DFT results

| Compound | Space group | System | Method | Remark | Result |
|---|---|---|---|---|---|
| Ir₃Cu | C2/m, #12 | neutral iridium vacancy defect (VIr) (next to 4 Cu and 8 Ir), 36-atom supercell | DFT-r2SCAN | - | mean outward shift of the defect site's first shell of neighbours -0.031 Å; largest shift of a host atom 0.067 Å |
| Cu₆Se₃SCl₄ | R3, #146 | - | MACE-MPA-0 (machine-learned potential) | - | formation energy -0.26 eV per atom |
| NaCrSe2 | R3m | (11-20) surface, 3.7 Å film | DFT-PBEsol | doubtful | work function 4.07 eV |
| UIr₂Si₂ | P4/nmm, #129 | (100) slab, 8.1-Å-thick slab | TASK | not the ground state | density of states within about 0.2 eV of the Fermi level 0.818 states/eV per atom; spin polarisation near the Fermi level 29.84 %; largest spin moment on one atom 2.367 μB |
| Ir₂ZnAl | Fm-3m, #225 | (110) slab, 12.7-Å-thick slab | optB88-vdW | - | work function 4.96 eV |
| La₄PdAg₃ | P4/mmm, #123 | (110) slab, 7.9-Å-thick slab | DFT-HSE06 | doubtful: it includes the strain energy of another functional's geometry | surface energy 0.79 J/m² |
| cubic cadmium peroxide | - | neutral oxygen vacancy defect (VO), 24-atom supercell | DFT-r2SCAN | - | mean outward shift of the defect site's first shell of neighbours -0.521 Å; largest shift of a host atom 0.521 Å |
| Pd₂Pb | Pnma, #62 | - | DFT-PBEsol | - | density of states within about 0.4 eV of the Fermi level 0.415 states/eV per atom |
| PdSe2 | Pa-3 | Sc substituting for Pd, 1 in 8 | DFT-HSE06 | - | density of states within about 0.4 eV of the Fermi level 0.440 states/eV per atom |
| Pd₃PtNi₆ | Pm, #6 | - | HISS | doubtful: the cells may be in different spin or electronic states, so their differences needn't come from the stated change | net magnetic moment 0.74 μB per atom |
| Zr₄VCN₄ | I4mm, #107 | (110) slab, 4.5-Å-thick slab | SevenNet-l3i5 (machine-learned potential) | - | surface energy 1.24 J/m² |
| Ti₄Nb₄Rh | I4/mmm, #139 | neutral titanium vacancy defect (VTi), 27-atom supercell | BLYP | - | density of states within about 0.4 eV of the Fermi level 1.317 states/eV per atom |
| open-framework elemental silicon (Si24) | Cmcm, #63 | substitutional cobalt (CoSi) (site 1 of 3), 1 out of 60 | DFT-r2SCAN | - | lattice constant a 3.807 Å; lattice constant b 10.72 Å; lattice constant c 12.71 Å; mean distance from the doped site to its 4 nearest neighbours 2.278 Å; change in volume per atom -0.441 % |
| La₂OSe₂ | Cmc2₁, #36 | (100) slab, 4.2-Å-thick slab | HISS+SOC | - | calculated smallest direct gap 3.966 eV |
| AgTaO₃ (silver tantalate) | R-3c, #167 | neutral tantalum vacancy defect (VTa), 40 atoms per supercell, pure elements as reference | revTPSS | doubtful: it includes the strain energy of another functional's geometry | formation energy 13.01 eV |
| Co₄W₂Si₃Ge | Amm2, #38 | - | DFT-r2SCAN | - | formation energy 0.05 eV per atom |
| BeZnS₂ | Pna2₁, #33 | (100) slab, 12.4-Å-thick slab | DFT-HSE06 | - | mean distance to the nearest neighbour 2.122 Å; distance between the film's outermost nuclei 10.81 Å; shortest distance between two atoms 1.964 Å |
| In₂Sb₂Se₃Te₃ | C2/m, #12 | 2D form, 1-layer slab | HSE12 | - | work function 5.66 eV |
| Cd2Zn5S7 | R3m | neutral Cd vacancy (site 1 of 2), 42-atom cell | DFT-PBEsol | doubtful: the moment doesn't fit the electron count, so bands are partly filled on this k-mesh | net spin moment of the cell 0.682 μB; largest spin moment on one atom 0.086 μB |
| MgNi₆Ge₆ | P6/mmm, #191 | - | DFT-HSE06 | - | calculated band gap 0.00 eV |
| SrAu₂AgZn₂ | P-3m1, #164 | (11-20) slab, 6.7-Å-thick slab | DFT-HSE06 | doubtful: it includes the strain energy of another functional's geometry | surface energy 0.79 J/m² |
| Ag₅In₂Sn₂ | P-1, #2 | (010) slab, 10.2-Å-thick slab | DFT-HSE06 | - | work function 4.05 eV |
| Cu₄Al | I4/m, #87 | (101) slab, 9.2-Å-thick slab | DFT-r2SCAN | - | density of states within about 0.2 eV of the Fermi level 0.289 states/eV per atom |
| Sr₂CaIn₄O₉ | R32, #155 | - | DFT-r2SCAN | - | volume 14.5 Å³ per atom |